Calculations on Ti on Hf's site next to Zr on Hf's site in HfO2 (Pca21) (charge -2, spin 1, about C1 symmetry, nucleus: O with 1 Zr at 2.04 Å and 2 Hf at 2.10 to 2.14 Å, 3.56 Å from the atom with the most spin) with r2SCAN on HSE06 geometries (remark: the electron may be partly the host's own; in a test radical the isotropic part was over 25% off the all-electron value) yield an isotropic ¹⁷O hyperfine constant A_iso of -3.43 MHz and an anisotropic ¹⁷O hyperfine coupling constant b (A∥ = a + 2b) of -0.74 MHz.